DFT results

Co13Pd2 (P-1)
functional: DFT-r2SCAN
volume: 11.6 Å³/atom

intermetallic MnPt₄Cu₃ (I4/mmm, #139)
functional: DFT-r2SCAN
net moment: 0.00 μB/atom

CdCl2-type NiCl₂ (R3̄m, #166)
functional: DFT-HSE06
calculated least direct gap: 4.35 eV
experiment: band gap 4.7 eV

molybdenum cobalt boride (Mo₂CoB₂) (Immm, #71), (112)-oriented surface
functional: DFT-r2SCAN
remark: on (112), nearest to Co and Mo
barrier to splitting adsorbed H2O in r2SCAN: 0.62 eV
transition-state energy for splitting H2O in r2SCAN: -0.208 eV

thallium tungsten oxide (Tl₂WO₄) (P3̄m1, #164), (011̄2)-oriented surface
functional: DFT-r2SCAN
surface energy: 0.18 J/m2

Ba2NiRh (R3m)
functional: DFT-r2SCAN
volume: 34.1 Å³/atom

manganese silicide (Mn₃Si₄) (I4/mmm, #139)
functional: DFT-r2SCAN
volume: 10.8 Å³/atom

Ba₂GeTe₂S₂ (P2₁/m, #11)
functional: r2SCAN+rVV10
elongation of the equilibrium shape: 1.05
flatness of the equilibrium shape: 1.208
share of the equilibrium shape on its main form of face: 37 %
mean surface energy of the equilibrium shape: 0.40 J/m²
formation energy of a 5 nm particle: -1.419 eV per atom
sphericity of the equilibrium shape: 0.88

Ag₂HgGeTe₂S₂ (C2, #5)
functional: DFT-r2SCAN
volume: 27.1 Å³/atom

P-AuBr
functional: G0W0 from r2SCAN
calculated band gap by G0W0: 2.81 eV

intermetallic Ta₄Mo₃Ir (Im3̄m, #229)
functional: DFT-PBEsol
shear modulus: 113 GPa
Young's modulus: 297 GPa

yttrium indium nitride (Y₄InN₃) (P6₃/mmc, #194)
functional: DFT-HSE06
calculated band gap: 0.00 eV

intermetallic Co₄Pt (I4/m, #87), (101)-oriented surface
functional: DFT-r2SCAN
surface energy: 2.25 J/m2

L21 Cu₂TiIn
functional: DFT-r2SCAN
energy of formation: -0.16 eV/atom

Na₂SrMnV₂O₈ (P2₁/c, #14)
functional: r2SCAN+U
shear modulus: 37 GPa
Young's modulus: 95 GPa

mercury cadmium gold telluride (Hg₇Cd₂₄AuTe₃₂) (P4̄3m, #215)
functional: r2SCAN+rVV10
shear modulus: 11 GPa
Young's modulus: 30 GPa

intermetallic Sr₂Cu₉Al (Cmmm, #65), (110)-oriented surface
functional: DFT-r2SCAN
adsorption energy of whole H2O in r2SCAN: -0.88 eV

Ba2FeNbO6 (Fm-3m), (111) surface
functional: DFT-r2SCAN
surface energy: 1.22 J/m2

copper magnesium indium sulfide (CuMg₂InS₄) (I4̄2m, #121)
functional: HISS
calculated band gap by HISS: 2.95 eV
calculated excess of the least direct gap over the band gap by HISS: 0.00 eV

Nb3Zn3N (Fd-3m), neutral N vacancy, N-rich
functional: DFT-r2SCAN
defect formation energy: 3.64 eV

CoNi7Si8 (P-1), (1-10) surface, no spin
functional: DFT-r2SCAN
work function: 4.55 eV

praseodymium tungsten oxide (Pr₂W₂O₉) (P2₁/c, #14)
functional: DFT-HSE06
remark: 4f levels left out
calculated least direct gap: 4.82 eV
calculated band gap with spin-orbit coupling: 4.77 eV

CrO(PO₄) (P4/n, #85)
functional: r2SCAN+rVV10
net moment: 0.14 μB/atom

bismuth tantalum oxide (BiTa₇O₁₉) (P6̄c2, #188), interstitial Mg atom (Mgᵢ)
functional: the study of a defect (r2SCAN, against HSE06's band edges)
defect's formation energy in mid-gap, under the growth that favours it: 0.13 eV
interstitial's formation energy in mid-gap, from its element: -3.78 eV

intermetallic Ca₄Ag₃In (R3̄m, #166)
functional: DFT-r2SCAN
density: 4.81 g/cm³
energy above competing phases: 16 meV/atom
cohesive energy: 2.78 eV/atom
states at Fermi level: 0.44 per eV per atom

Cu2ZnSnTe3Se (Cm)
functional: r2SCAN+rVV10
bulk modulus: 57 GPa

intermetallic YMg₄Pd₂ (P4₂/mnm, #136)
functional: DFT-r2SCAN
density: 4.64 g/cm³
energy above competing phases: 46 meV/atom
cohesive energy: 3.23 eV/atom
states at Fermi level: 0.50 per eV per atom

perovskite LaPdO₃, (121)-oriented surface
functional: DFT-r2SCAN
surface energy: 1.05 J/m2

Pd4SnSb (Pnma), (011) surface
functional: DFT-r2SCAN
work function: 4.50 eV

Cu₉Co₃B₈O₂₄ (P1, #1)
functional: r2SCAN+U
calculated least direct gap: 1.02 eV

calcium europium magnesium nitride (Ca₂Eu₂Mg₂N) (I4₁/amd, #141), neutral vacancy on the N sublattice (VN), in the nitrogen-rich limit
functional: r2SCAN+rVV10
defect formation energy: 2.65 eV

Sr₂NiTeO₆ (P1̄, #2), neutral vacancy on the O sublattice (VO)
functional: DFT-r2SCAN
change of the net moment by a vacancy: 0.00 μB